Computed values

Compound; Space group; Method; Elastic constant C13 [GPa]; Elastic constant C33 [GPa]; Elastic constant C44 [GPa]; Poisson's ratio (Hill average); Longitudinal speed of sound in a polycrystal [km/s]; Transverse speed of sound in a polycrystal [km/s]
Li2RbAsBr6; R-3; optB88-vdW; 9.62; 22.24; 6.22; 0.288; 2.855; 1.556
SrGeF6; R-3m; PBEsol; 38.24; 145.7; 26.49; 0.342; 4.514; 2.211